Calculated properties

When K₃TcH₈ (#121) is calculated with HSE06 hybrid DFT, the computed band gap is 3.6 eV.